an isolated pair of neutral Sc and Ta atoms, lowest electronic state found, spin-unrestricted / scalar-relativistic MP2 (remark: unlike r2SCAN's) / number of unpaired electrons (n_α − n_β) at r = 1.3 Å: 2 / number of unpaired electrons (n_α − n_β) at r = 1.4 Å: 2 / number of unpaired electrons (n_α − n_β) at r = 1.5 Å: 2 / number of unpaired electrons (n_α − n_β) at r = 1.8 Å: 0.00 / number of unpaired electrons (n_α − n_β) at r = 2.2 Å: 6
ZrSi2 (Cmcm, No. 63), randomly located zirconium vacancy defects (V_Zr), 5.9 defects per 100 lattice sites, i.e. 18% of the Zr sublattice / PBEsol / electronic density of states at the Fermi energy, N(E_F): 0.29 states/(eV atom)
hydroxylated m-HfO2(-111) (2.3 terminal OH nm⁻², 2.3 bridging OH nm⁻²), reaction O-Hf(NEtMe)3* + O3 → O-Hf(NEtMe)2(NMeCHMe-OOOH)* (oxidant's insertion; following O-H* + Hf(NEtMe)4 → O-Hf(NEtMe)3* + HNEtMe; the grafted Hf is bonded to two O of the surface), periodic surface cell, 1.31 nm² / transition-state theory on r2SCAN+rVV10 (remark: not checked against measurements; a barrierless path may exist; a higher saddle may lie on the way; a lower path may exist; a spin crossing wasn't calculated; one determinant describes ozone poorly) / log10(k/s⁻¹) from an intermediate at 100 °C: 1.9 / log10(k/s⁻¹) from an intermediate at 200 °C: 4.1 / log10(k/s⁻¹) from an intermediate at 300 °C: 5.5 / log10(k/s⁻¹) from an intermediate at 400 °C: 6.5
alpha-quartz SiO2, interstitial Zn (Zn(i)), at the energy minimum of the migration path / r2SCAN (remark: a rival form or path lies close; not checked against measurements) / P_min (q = 0), lowest principal value of the elastic dipole tensor P_ij (P > 0 for expansion): 0.1 eV / intermediate eigenvalue of the elastic dipole tensor in charge state 0 (positive for lattice expansion): 7.1 eV / largest eigenvalue of the defect force-dipole tensor at charge 0 (positive when the defect expands the lattice): 12.3 eV
amorphous InGaZnO4 of low density (5.24 g/cm³), Ga atom (bonded to 4 O; 3.90 Å from the defect) at an O vacancy holding one H (charge -1; as H on metal; the missing O was bonded to 1 In and 2 Zn; nearest metals In at 1.7 Å, Zn at 1.8 Å, Zn at 1.9 Å, Zn at 2.5 Å and Zn at 3.2 Å) / r2SCAN (remark: not checked against measurements; a learned potential made the glass; metals trap two of the electrons, and in HSE06 such forms are almost never as stable as charge +1; without the cell's charged background, about 0.2 eV higher per unit of positive charge; with the core hole its sign may differ) / initial-state Ga 1s core-level shift (CLS) from the mean Ga binding energy in the defect-free film: -0.08 eV / Ga 1s binding energy shift without final-state effects, relative to the same atom in the absence of the defect: -0.03 eV
dissociative electron attachment to gas-phase Co(SiH3)(CO)2 producing Co(SiH3)(CO)⁻ and CO / r2SCAN-D4//ωB97X-D3(BJ) (remark: not checked against measurements; a ground state's spin is unsure) / 0 K thermochemical limit for the reaction: -0.48 eV
tantalum interstitial in amorphous Ta50Si20N30, initially placed in the largest voids and relaxed, averaged over sites / PBEsol on r2SCAN geometries (remark: not checked against measurements; a learned potential made the glass) / incorporation energy with respect to bulk Ta: -0.09 eV
hydrogen loss from adsorbed CH4 (CH4* → CH3* + H*) on the Ni/Si-terminated NiSi(010) slab with bulk axes b < a < c / r2SCAN+rVV10//rev-vdW-DF2 (remark: the same calculation in rev-vdW-DF2 missed its lab check) / activation barrier relative to the adsorbed reactant: 1.26 eV / TS energy vs. gas-phase reactant: 1.11 eV
LaScO3 (perovskite), (001) film, biaxial ε_∥ = 0%, SG Pnma / HSE06 on r2SCAN+rVV10 geometries (remark: not checked against measurements) / calculated E_gap: 5.87 eV
α-Ga2O3 (R-3c), vacancy on O's site, charge +2, no free-carrier scattering, 1e20 defects/cm³ / r2SCAN + T-matrix and Boltzmann transport (remark: this method missed its lab check on dopants that give free carriers; the defect's scattering is probably a little low; the change in the bonds probably reaches beyond the atoms calculated; a lower structure may have been missed; this charge state may not be the stable one) / avg. phonon-defect relaxation rate 1/τ_def (f = 1.5 THz): 3.3 ns⁻¹ / avg. phonon-defect relaxation rate 1/τ_def (f = 2 THz): 11 ns⁻¹ / avg. phonon-defect relaxation rate 1/τ_def (f = 3 THz): 57 ns⁻¹ / avg. phonon-defect relaxation rate 1/τ_def (f = 4 THz): 81 ns⁻¹ / avg. phonon-defect relaxation rate 1/τ_def (f = 6 THz): 65 ns⁻¹ / avg. phonon-defect relaxation rate 1/τ_def (f = 8 THz): 130 ns⁻¹
Zr2PbC MAX phase, r2SCAN-optimized geometry / r2SCAN + Boltzmann transport with a constant relaxation time (remark: this method missed its lab check on Hall coefficients for a constant mean free path; so anisotropic that a polycrystal's value can lie far from the mean) / ordinary low-field Hall coefficient R_H for B ∥ a at 295 K (negative for electrons): -5.91 ×10⁻¹⁰ m³/C / 295 K low-field ordinary Hall coefficient (B along c, electrons negative, holes positive): -1.73 ×10⁻¹⁰ m³/C / ordinary R_H at 295 K (low-field limit, directional average, negative if electron-like): -4.52 ×10⁻¹⁰ m³/C
isolated He⁰–Hg⁰ atom pair, lowest electronic state identified / scalar-relativistic r2SCAN / HOMO energy at 0.35 Å: -3.80 eV / HOMO energy at 0.4 Å: -3.75 eV / HOMO energy at 0.45 Å: -3.71 eV / HOMO energy at 0.5 Å: -3.73 eV / HOMO energy at 0.6 Å: -3.75 eV / HOMO energy at 0.7 Å: -3.76 eV
elementary step CH2CH* + * → C2H2* + H* on NbSi2(10-12) with Si termination / harmonic transition-state theory on r2SCAN+rVV10//rev-vdW-DF2 (remark: the same calculation in rev-vdW-DF2 missed its lab check on barriers; the barrier may be far too high, as the path may not begin at the reactant's lowest pose) / 200 °C forward rate constant, log10(k/s⁻¹): 5.6 / 300 °C forward rate constant, log10(k/s⁻¹): 6.8 / 400 °C forward rate constant, log10(k/s⁻¹): 7.7 / common logarithm of the rate constant of the back reaction in s⁻¹ per site, at 300 °C and unit coverages: 4.9
[Cu(CN)(H2O)4]⁺ cation in water, square pyramidal, doublet, ligand bound by 1 C; ligand, in any protonation state: cyanide / B3LYP-D4/C-PCM with 12 explicit outer waters / d_av(Cu–C_ligand): 1.982 Å / average Cu–O distance to the coordinated water molecules: 2.101 Å / H-bond count with outer waters (solute as donor): 8 / total number of HBs accepted from the outer solvating waters: 3
Ba2Pd (Pnma, No. 62), r2SCAN-optimized geometry with lattice parameters b < a < c / r2SCAN + SOC + Boltzmann transport with a constant mean free path (remark: the same calculation in r2SCAN missed its lab check; so anisotropic that a polycrystal's value can lie far from the mean) / ordinary low-field Hall coefficient R_H for B ∥ a at 295 K (negative for electrons): 7.76 ×10⁻¹⁰ m³/C / ordinary R_H (B ∥ b, B → 0, 295 K): 7.12 ×10⁻¹⁰ m³/C / 295 K low-field ordinary Hall coefficient (B along c, electrons negative, holes positive): 2.77 ×10⁻¹⁰ m³/C / ordinary R_H at 295 K (low-field limit, directional average, negative if electron-like): 5.88 ×10⁻¹⁰ m³/C
P63mc 4H-SiC with 1.56% substitution of C by B (7.6×10²⁰ cm⁻³), periodic array of neutral dopants, site beside 4 Si (quasi-cubic), at the undoped r2SCAN lattice, a competing form, moved to the site beside 4 Si (hexagonal), site symmetry 3m / r2SCAN (remark: not checked against measurements) / excess energy over the preferred structure with the dopant on a site of 3m symmetry: 0.05 eV / average bond length around B: 1.931 Å / shortest B nearest-neighbor distance: 1.923 Å / length of the longest bond between boron and its nearest neighbours: 1.934 Å / distance of B from the ideal lattice position: 0.02 Å / magnetic moment per impurity atom: 0.52 Bohr magnetons
amorphous SiO_x (x = 1.5) in a supercell of composition Si44O66, reaction Si-Si + NH3 → Si-NH2 + H-Si of one molecule with one Si-Si bond, at one 2.42 Å bond picked for a low transition state, with the attacked Si bonded to 2 O and 2 Si, and the leaving Si to 2 O and 2 Si at angles of 101°, 105° and 125° to the bond, at the transition state / r2SCAN+rVV10 (remark: the glass is a bond-switching model; the search may have missed a lower form) / Bader charge on the attacked Si atom: 2.05 e / Bader charge on the leaving Si atom: 1.47 e / net atomic charge of the molecule's N from Bader analysis: -1.50 e / Bader charge on the transferred H atom: 0.42 e
individual Sb atom on a free-standing 1H-MoSe2 membrane with a single-atom Mo vacancy, as-landed position, N_sheet = 80 with PBC / HSE06+rVV10 on r2SCAN+rVV10 geometries / highest occupied level relative to vacuum on the atom side: -5.28 eV / LUMO energy relative to the vacuum level on the atom's side: -4.44 eV
a-Si3N4 slab terminated by NH2 (4.3 nm⁻²) and NH (4.3 nm⁻²), reaction EtSH → SEt* + H* (by S-H scission, opening one of the surface's Si-N bonds; EtSH = ethanethiol), simulation cell cross-section 1.16 nm² / rev-vdW-DF2//r2SCAN+rVV10 (remark: r2SCAN+rVV10 missed its lab check on barriers; its edge-sharing tetrahedra may be unusually reactive; one patch of a glass that a learned potential made; the slab has a lower form) / activation barrier relative to the adsorbed state: 0.69 eV / transition-state energy relative to the separated reactants: 0.07 eV
gas-phase ion-pair formation e⁻ + EtSH → CH3CHSH⁺ + H⁻ + e⁻, parent molecule: ethanethiol / PBE0-D3(BJ)//ωB97X-D3(BJ) (remark: not checked against measurements) / 0 K thermochemical limit for the reaction: 10.18 eV
rutile TiO2, (110) film strained 25% of the way to the lattice of RhO2, space group Ima2 / r2SCAN+rVV10 (remark: not checked against measurements; its symmetry isn't settled) / O contribution to the valence band maximum: 0.98 / Ti character of the CBM: 0.97
gas-phase reaction BaMe2 → BaMe + Me / PBE0-D3(BJ) / R(Ba-C_LG) in the reactant, LG = leaving group: 2.619 Å / total Wiberg-Mayer bond order to the leaving ligand: 0.47 / relaxed bond force constant k_relaxed for the bond that dissociates: 87 N/m / total Bader charge of the departing ligand in the reactant complex: -0.71 e / ΔE_elec for dissociation into unrelaxed fragments: 240 kJ mol⁻¹
bare (110) face of tungsten, reaction WCl5 → WCl4* + Cl*, cell footprint 1.13 nm², gas pressure set to 10 Pa / transition-state theory on rev-vdW-DF2//r2SCAN+rVV10 (remark: this method missed its lab check on sticking probabilities; a lower, reacted state exists; an upper limit; no saddle was found) / log10 of the net turnover frequency in s⁻¹ at 150 °C, neglecting competing reactions: 4.1 / log10 of the net turnover frequency in s⁻¹ at 250 °C, neglecting competing reactions: 4.1 / log10 of the net turnover frequency in s⁻¹ at 350 °C, neglecting competing reactions: 4.0 / log10 of the net turnover frequency in s⁻¹ at 450 °C, neglecting competing reactions: 4.0
2×1-reconstructed (001) face of Si0.5Ge0.5 otherwise covered with hydrogen, band of the symmetric Si-H stretch of SiH3 bonded to Si (2 modes per cell) at the reacting site after the step Si2H6(g) → SiH3* + SiH3* (at the two atoms of one dimer (bare Si and bare Si)), supercell cross-section 2.5 nm² / PBEsol (remark: not checked against measurements; the product may have lower forms) / out-of-plane IR intensity per cell: 30 km/mol